Calculated properties

Within ωB97M-V//ωB97X-D3(BJ), gaseous Ir(CO)(CNMe)⁺ (cation of: carbonyl(methyl isocyanide)iridium) (remark: a ground state's spin is unsure; the ion may have a lower form) is found to have a lowest-energy spin multiplicity of 1.

Within HSE06, In2 Ir1 Li1 (space group Fm-3m) (remark: not checked against measurements) is found to have a resistivity–mean free path product, constant-λ approximation of 9.73 ×10⁻¹⁶ Ω m².

An O atom (bonded to 2 In, 1 Ga and 1 Zn; 3.52 Å from the defect) at interstitial H (charge +1; as a hydroxyl; nearest metals Zn at 2.4 Å, In at 2.7 Å, Ga at 2.8 Å, In at 2.8 Å and Zn at 3.0 Å) in amorphous 5:1:3 indium-gallium-zinc oxide was studied in r2SCAN (remark: not checked against measurements; a learned potential made the glass; without the cell's charged background, about 0.2 eV higher per unit of positive charge; with the core hole its sign may differ), where its initial-state O 1s core-level shift (CLS) from the mean O binding energy in the defect-free film equals 0.25 eV and its initial-state oxygen 1s core-electron binding energy minus that of the same atom without the defect equals 0.37 eV.

Ir(111) with adsorbed IrF4 was studied in optB88-vdW//rev-vdW-DF2 (remark: the same calculation in rev-vdW-DF2 missed its lab check on binding energies), where its adsorption free energy in the harmonic approximation at 200 °C and 10 Pa equals -1.43 eV, its adsorption free energy in the harmonic approximation at 300 °C and 10 Pa equals -1.17 eV and its adsorption free energy in the harmonic approximation at 400 °C and 10 Pa equals -0.90 eV.

Within r2SCAN ΔSCF on r2SCAN+rVV10 geometries, a Ru atom (in a molecule with no bond to the surface; bonded to 7 C) of intact adsorbed tricarbonyl(1,3-cyclohexadiene)ruthenium on OH-terminated amorphous SiO2 (4.1 OH nm⁻²) (adsorbate coverage of 0.69 per nm²) (remark: its lab check passed, but had no case like this; one small patch, and a learned potential made the glass; the surface is metastable, as it has a lower form; its calibration, in a metal, may not carry over; less sure for a transition metal in a compound) is found to have an E_B(Ru 3d5/2) (adsorbate-free surface E_vac = 0, calibrated to one experimental line) of 287.14 eV.

Within optB88-vdW//rev-vdW-DF2, the reaction Ru(chd)(CO)3* + O* → Ru(CO)3* + cyclo[CH(O)CH2CH2CHCHCH]* on Ru(10-15) (chd: 1,3-cyclohexadiene) (remark: the same calculation in rev-vdW-DF2 missed its lab check; the barrier may be far too high, as the path may not begin at the reactant's lowest pose; only an estimate, as no saddle converged) is found to have an activation energy E_a (reference: reactants adsorbed separately) of 2.36 eV.

gaseous B(allyl)Cl2 (name: (allyl)dichloroborane) was studied in ωB97M-V without VV10//ωB97X-D3(BJ) (remark: not checked against measurements), where its rotationally averaged electronic polarisability in the static limit equals 11.8 Å^3.

A Zn atom (bonded to 4 O; 3.52 Å from the defect) at an O vacancy (charge +2; the missing O was bonded to 1 In and 2 Ga; nearest metals In at 2.5 Å, Ga at 2.6 Å, Ga at 2.8 Å, Zn at 3.3 Å and Zn at 3.3 Å) in reduced-density amorphous InGaZnO4 (ρ = 4.75 g cm⁻³) was studied in HSE06 on r2SCAN geometries (remark: such values missed their lab check; a learned potential made the glass), where its ⁶⁷Zn NQCC (C_Q) equals 46.0 MHz.

the Σ3 (22-1)/(001)[1-10] asymmetric tilt grain boundary in CsCl-type RhAl was studied in PBEsol (remark: not checked against measurements), where its work of separation into two free surfaces equals 3.77 J/m2.

ZrO2:Ti (Pca2₁, Ti on 6.25% of cation sites) (-2% biaxial strain relative to the polar phase's (001) plane, lowest-energy orientation for this phase, one Zr30Ti2O64 SQS cell) was studied in r2SCAN+rVV10, where its volume per cation site equals 33.64 Å^3 and its (σ_xx + σ_yy)/2 with z along the plane normal, tensile positive equals -0.1 GPa.

Within ωB97X-D3(BJ), gaseous TiCl4(OH2)⁺ (doublet, cation of: aquatetrachlorotitanium) is found to have a smallest titanium–chlorine internuclear separation (central atom to ligand) of 2.111 Å, a longest Ti–Cl distance from the central atom to a ligand of 2.321 Å, an interatomic distance d(Ti-O) of 2.082 Å, a Cl-Ti-Cl bond angle (min.) of 67 deg, a largest ∠Cl–Ti–Cl of 133 deg and a minimum bond angle θ(Cl–Ti–O) of 84 deg.

a t-HfO2 (112) slab in vacuum (P42/nmc, 8 cation layers) (Miller indices refer to a 3.6 × 3.6 × 5.2 Å cell, 1×2 supercell, clean surfaces) was studied in one-shot HSE06 on r2SCAN+rVV10 orbitals and geometries (remark: this method missed its lab check; it may have no barrier to the lower form; only metastable; the k-mesh can miss a band edge), where its IP (bulk VBM, average of both sides) equals 7.91 eV.

(Ga, Ta) co-doped rutile TiO2 with 2 Ga and 2 Ta on Ti sites in 8 formula units (minimum-energy arrangement among those tried, cell and ions relaxed to zero stress, Imm2, a ≤ b along the undistorted rutile axes) was studied in LDA (remark: not checked against measurements; functionals disagree on whether it's polar; undoped rutile TiO2 comes out much too soft; includes local shifts around the defects), where its average polar displacement of Ti along a equals 0.000 Å, its average polar shift of Ti in the b direction equals 0.000 Å and its mean polar off-centring of titanium along the c axis equals 0.036 Å.

The etch step (*N)Si(OH)3 + HCOOH(g) → *NH + Si(OCHO)(OH)3(g) (HCOOH breaking the last Si-N back bond; once the site has reacted with 2 H2O) on β-Si3N4(0001) terminated with 6.0 NH2/nm² and 6.0 NH/nm² (1.50 nm² surface cell) was studied in transition-state theory on r2SCAN+rVV10 (remark: this method missed its lab check on barriers), where its base-10 logarithm of the forward rate per unoccupied site in s⁻¹, from the gas at 1 Torr, 250 °C equals -7.3, its base-10 logarithm of the forward rate per unoccupied site in s⁻¹, from the gas at 1 Torr, 600 °C equals -4.3, its base-10 logarithm of the forward rate constant in s⁻¹ at 25 °C, with the adsorbed state as the initial state equals -15.9, its base-10 logarithm of the forward rate constant in s⁻¹ at 250 °C, with the adsorbed state as the initial state equals -3.9 and its base-10 logarithm of the forward rate constant in s⁻¹ at 600 °C, with the adsorbed state as the initial state equals 2.5.

Within r2SCAN, Ru on Ge's site in rutile GeO2 (space group P42/mnm) (in its lowest form at each charge) (remark: the supercell may bias an open shell's anisotropy; not checked against measurements) is found to have a strain derivative of the defect formation energy, dE_f/dε, for biaxial tension in the (001) plane, q = +1, E_F at the VBM of -70 meV/% and a linear coefficient of E_f(ε) for uniaxial stress in the [100] direction, ε > 0 in tension, charge state +1, ε_F at the VBM of -18 meV/%.

Within optB88-vdW, the MoF6/C54-TiSi2(001) adsorption system with a bare substrate (molecular adsorption, coverage 0.64 nm⁻²) (remark: partly dissociated, with a bond stretched by over 18%; the thin slab distorts; the surface is metastable, as it has a lower form; at best metastable, as a reacted form is lower in r2SCAN+rVV10; a bond of the surface opens) is found to have a shortest bond length between an F atom of the adsorbate and an Ti atom of the surface of 1.95 Å.

Within r2SCAN, Ni diffusion by exchange with a vacancy in WSi2 (tungsten disilicide) (space group I4/mmm) (substitutional on the W site, paired with V_W) (remark: not checked against measurements; may not be converged with the cell's size) is found to have an E_b(solute–vacancy), with E_b > 0 for attraction of 0.29 eV.

One H2O molecule in Si22C22O33H66 model of organosilicate glass (SiCOH) with a methyl-to-silicon ratio of 1 (guest at the transition state in a single cell's bottleneck, centred 1.9 Å from the closest atom of the undisturbed network, shortest nonbonded contact H···H = 1.97 Å) was studied in r2SCAN+rVV10 (remark: the glass is a bond-switching model; a lower path may be missing), where its maximum guest harmonic frequency in the frozen-host approximation equals 3840 1/cm, its 2nd highest harmonic frequency from the guest-only partial Hessian equals 3740 1/cm, its 3rd largest harmonic wavenumber of the guest species with the host immobilized equals 1610 1/cm, its guest harm. vib. freq. (4th highest, glass fixed) equals 350 1/cm, its guest harm. vib. freq. (5th highest, glass fixed) equals 250 1/cm and its guest harm. vib. freq. (6th highest, glass fixed) equals 220 1/cm.

A surface O atom (bonded to 5 Al; 2.2 Å below the adsorbate-free surface's top heavy atom; one of 3 alike) beside intact adsorbed hexafluorobutadiene on clean α-Al2O3(0001) (adsorbate coverage of 0.73 per nm²) was studied in HSE06 ΔSCF on r2SCAN+rVV10 geometries (remark: its lab check passed, but had no case like this), where its E_B(O 1s) (adsorbate-free surface E_vac = 0, calibrated to one experimental line) equals 535.72 eV and its O 1s CLS relative to the substrate component equals 0.48 eV.

Within ωB97M-V without VV10//ωB97X-D3(BJ), gaseous IrCp(PMe3) (name: (cyclopentadienyl)(trimethylphosphine)iridium) (remark: not checked against measurements) is found to have a rotationally averaged electronic polarisability in the static limit of 23.8 Å^3.

a (001)-oriented SrVO3/P4mm-BaTiO3/SrVO3 heterostructure with VO2-terminated electrodes under short-circuit boundary conditions (abrupt interfaces, cubic-phase perovskite SrVO3 strained to match a single-domain, BaO-terminated film of 17 cation planes) was studied in LDA on r2SCAN+rVV10 geometries (remark: the same calculation in r2SCAN+rVV10 missed its lab check; carriers spilled into the film in r2SCAN+rVV10, so barriers and fields reflect a pinned band edge, not the interface; includes any change in the interface's bonding), where its change in electron Schottky barrier height on polarization reversal (P away from minus toward the electrode) equals 0.54 eV.

A Cl atom (in ClMoO2; bonded to Mo) of the adsorbed product of the step MoO2Cl2 → MoO2Cl* + Cl* on Si(100)-p(2×2) (clean, buckled dimers) (adsorbate coverage of 0.85 per nm²) was studied in r2SCAN+rVV10 (remark: the product may have lower forms), where its Cl–Mo bond length equals 2.29 Å and its Δz above the uppermost heavy atom of the adsorbate-free surface equals 1.4 Å.

SiBr4 adsorbed on bare W(110) (coverage 0.88 per nm², reacted: split into SiBr (on W) and 3 × Br (on W), 3 Br-Si bonds opened) was studied in r2SCAN+rVV10 (remark: this method missed its lab check), where its energy change on reactive adsorption of the gas-phase molecule (negative if exothermic) equals -6.79 eV.

bond scission in adsorbed H2O2 to give 2 OH* on Cu(111) was studied in rev-vdW-DF2 (remark: this method missed its lab check), where its reaction barrier measured from the adsorbed reactant equals 0.08 eV and its E_TS relative to the gas-phase reactant equals -0.30 eV.

Within r2SCAN, a W-on-Co substitution (W(Co)) in CoSi (cobalt monosilicide) (space group P213) (remark: not checked against measurements) is found to have a relative formation energy of W (most stable site = 0) under extreme Co-rich conditions, at which a native defect forms at no energy cost of 1.97 eV, a relative formation energy of W (most stable site = 0) under extreme Si-rich conditions, at which a native defect forms at no energy cost of 0.00 eV and a relative formation energy of W (most stable site = 0) at chemical potentials midway between the two limits of 0.29 eV.

Within RPBE//r2SCAN+rVV10, the reaction F(g) → F(surface) on AlN (10-10) surface, bare before adsorption, with 2.2 × 10¹⁴ F atoms/cm² adsorbed (0.93 nm² surface cell) (remark: not checked against measurements) is found to have a mean energy of reaction for building up this coverage from zero of -4.50 eV.

the product complex of the gas-phase silylation Pt(CH3)3Cp + SiH4 → Pt(SiH3)(CH3)3 + CpH (singlet) was studied in ωB97X-D3(BJ), where its scissile Pt–C bond distance equals 2.31 Å, its Mayer bond order of the reaction's scissile Pt–C bond equals 0.77, its scissile H–Si bond distance equals 4.48 Å, its Mayer bond order of the reaction's scissile H–Si bond equals 0.00, its Pt–Si distance (bond formed in the reaction) equals 2.31 Å and its Mayer bond order of the Pt–Si bond formed in the reaction equals 0.80.

Vacancy-mediated Cl diffusion on the S sublattice in cubic zinc sulfide (path: the lowest for long-range travel, charge +1) was studied in r2SCAN (remark: a rival form or path lies close; not checked against measurements), where its migration barrier at a hydrostatic volumetric strain of -1.5% equals 2.892 eV, its migration barrier at a hydrostatic volumetric strain of +1.5% equals 2.434 eV, its migration energy at +2% biaxial strain in the (001) plane for the most favorable orientation equals 2.396 eV, its lowest migration barrier over all orientations with uniaxial stress along [110] giving -1% strain equals 2.713 eV and its lowest migration barrier over all orientations with uniaxial stress along [110] giving +1% strain equals 2.543 eV.

SiClI3(ads) → SiClI2(ads) + I(ads) on hexagonal MoSi2(10-11) (Si termination) was studied in r2SCAN+rVV10//rev-vdW-DF2 (remark: not checked against measurements; the surface itself rearranges), where its ΔE of reaction with adsorbates at infinite separation equals -1.63 eV.

Within LAK on r2SCAN geometries, an O atom (bonded to 2 In and 2 Zn; 3.21 Å from the defect) at an O vacancy (charge 0; the missing O was bonded to 2 In and 2 Zn; nearest metals Zn at 1.6 Å, Zn at 1.8 Å, In at 1.9 Å, In at 2.8 Å and Zn at 2.9 Å) in amorphous In-Zn oxide (In:Zn = 1:3) (remark: such values missed their lab check; a learned potential made the glass) is found to have a ¹⁷O quadrupolar coupling constant C_Q of -2.19 MHz.

a pair of neutral Fe and Ag atoms in vacuum (most stable electronic state found, E = 0 for the dissociated atoms) was studied in scalar-relativistic ωB97M-V (remark: not checked against measurements), where its interatomic potential energy U(r) at r = 1.3 Å equals 35.63 eV, its interatomic potential energy U(r) at r = 1.4 Å equals 23.64 eV, its interatomic potential energy U(r) at r = 1.5 Å equals 15.15 eV, its interatomic potential energy U(r) at r = 1.6 Å equals 9.583 eV, its interatomic potential energy U(r) at r = 1.8 Å equals 3.511 eV and its interatomic potential energy U(r) at r = 2 Å equals 0.692 eV.

Within r2SCAN ΔSCF, an Y-on-Si substitution (Y(Si)) in 4H-silicon carbide (4H polytype, charge -1, on the Si site with 4 C at 1.88 to 1.89 Å, atom: C with 3 Si at 1.81 to 1.82 Å and 1 Y at 2.22 Å, 2.2 Å from the defect) (remark: such values missed their lab check) is found to have a ΔE_B(C 1s) relative to the same site in the perfect lattice of -1.56 eV, a C 1s core-level binding energy shift relative to the average over C sites in the perfect crystal of -1.59 eV, a C 1s initial-state CLS vs. the equivalent site in defect-free bulk of -1.49 eV and a screening contribution to the C 1s binding-energy shift with respect to the corresponding site in the pristine crystal of -0.07 eV.